DFT results

K2TaNbSe6 (P4/mmm) / SevenNet-l3i5 (machine-learned potential) / C$_{44}$: 10.30 GPa / Poisson's ratio ν$_H$ in the Hill approximation: 0.365 / longitudinal sound velocity v$_l$ (polycrystalline): 4.086 km s⁻¹ / aggregate shear-wave velocity V$_S$: 1.883 km s⁻¹ / θ$_D$^el: 209.1 K
trigonal InBSb$_2$ (P3m1, #156) / PET-OMat-S (machine-learned potential) / C$_{44}$: 17.57 GPa
rhombohedral NiFeSi$_4$ (R$\bar{3}$m, #166) / PET-OMat-S (machine-learned potential) / C$_{44}$: 40.23 GPa
hexagonal Pb$_3$C$_2$Ge (P6$_3$mc, #186) / PET-OMat-S (machine-learned potential) / C$_{44}$: 20.49 GPa / Poisson's ratio ν$_H$ in the Hill approximation: 0.332 / longitudinal sound velocity v$_l$ (polycrystalline): 3.059 km s⁻¹ / aggregate shear-wave velocity V$_S$: 1.533 km s⁻¹ / θ$_D$^el: 178.6 K
LuGaGe (P-6m2) / MACE-MPA-0 (machine-learned potential) / C$_{44}$: 51.21 GPa / Poisson's ratio ν$_H$ in the Hill approximation: 0.312 / longitudinal sound velocity v$_l$ (polycrystalline): 3.632 km s⁻¹ / aggregate shear-wave velocity V$_S$: 1.897 km s⁻¹ / θ$_D$^el: 234.1 K
trigonal NbTi$_5$N$_6$ (P$\bar{3}$m1, #164) / GFN1-xTB (tight binding) / C$_{44}$: 106.2 GPa / Poisson's ratio ν$_H$ in the Hill approximation: 0.292 / longitudinal sound velocity v$_l$ (polycrystalline): 7.582 km s⁻¹ / aggregate shear-wave velocity V$_S$: 4.106 km s⁻¹ / θ$_D$^el: 667.1 K
tetragonal GaIn$_2$Sb$_3$ (I$\bar{4}$m2, #119) / PET-OMat-S (machine-learned potential) / C$_{44}$: 26.53 GPa / Poisson's ratio ν$_H$ in the Hill approximation: 0.277 / Vickers hardness (empirical model): 2.932 GPa / longitudinal sound velocity v$_l$ (polycrystalline): 3.429 km s⁻¹ / aggregate shear-wave velocity V$_S$: 1.903 km s⁻¹ / θ$_D$^el: 194.2 K
rhombohedral ScRuBi$_2$O$_6$ (R3, #146) / MACE-MPA-0 (machine-learned potential) / C$_{44}$: 50.55 GPa / Poisson's ratio ν$_H$ in the Hill approximation: 0.315 / longitudinal sound velocity v$_l$ (polycrystalline): 4.307 km s⁻¹ / aggregate shear-wave velocity V$_S$: 2.241 km s⁻¹ / θ$_D$^el: 313.4 K